Simulation summary

CdHg2ZnTe4 [P-4m2, tetragonal]; r²SCAN; energy of formation -0.37 eV/atom
WFe5 [P-62m, hexagonal]; optB88-vdW (remark: doubtful: it includes the strain energy of another functional's geometry); energy of formation 0.05 eV/atom
CsNaTlBi [R3m, rhombohedral]; BEEF-vdW; energy of formation -0.31 eV/atom
CaHgGe [P63/mmc]; LDA; energy of formation -0.56 eV/atom
Hg2Zn3S4Te [R3m, rhombohedral]; LDA; energy of formation -0.59 eV/atom
NbCu6Al5 [Cmmm, orthorhombic]; HSE06; energy of formation -0.15 eV/atom
NbMoC2 [P-6m2, hexagonal]; HSE06; energy of formation -0.20 eV/atom
TaTcIrGa [P42/mmc, tetragonal]; PET-OMAD-S (machine-learned potential); energy of formation -0.43 eV/atom
TiHf2S6 [P-31m]; r2SCAN+rVV10; energy of formation -1.77 eV/atom
Ni2PdIn2 [P3m1]; PET-OMat-S (machine-learned potential); energy of formation -0.18 eV/atom
In2Al4As5P [P3m1, trigonal]; PBEsol; energy of formation -0.34 eV/atom
W2MnTe4Se2 [P3m1]; HSE06 (remark: not the ground state; doubtful: it includes the strain energy of another functional's geometry); energy of formation -0.21 eV/atom
TiRhCoPb [F-43m, cubic]; HSE06 (remark: not the ground state); energy of formation -0.50 eV/atom
MgCdZnHgS4 [Pmm2]; SCAN+rVV10; energy of formation -0.90 eV/atom
SnPbAs2 [R3m, rhombohedral]; rVV10; energy of formation 0.07 eV/atom
In6P3AsSb2 [P3m1, trigonal]; MS2 (remark: doubtful: it includes the strain energy of another functional's geometry); energy of formation -0.15 eV/atom
Pt10InPb [Pmmm, orthorhombic]; LDA (remark: doubtful: it includes the strain energy of another functional's geometry); energy of formation -0.09 eV/atom
MoP2 [Cmc21, orthorhombic]; PBEsol; energy of formation -0.64 eV/atom
MgSc3Au2 [P4/mmm, tetragonal]; PET-OMat-S (machine-learned potential); energy of formation -0.57 eV/atom
Mg3MoN3 [Cmcm, orthorhombic]; WC (remark: doubtful: it includes the strain energy of another functional's geometry); energy of formation -0.69 eV/atom
PbSn2Se3 [Immm, orthorhombic]; PBEsol; energy of formation -0.50 eV/atom
Ca2RuPdZn [Imm2, orthorhombic]; PBEsol; energy of formation -0.25 eV/atom
HfVCr2N2 [Amm2]; PBEsol; energy of formation -0.80 eV/atom
SrSnS2 [R-3m, rhombohedral]; mBEEF; energy of formation -1.33 eV/atom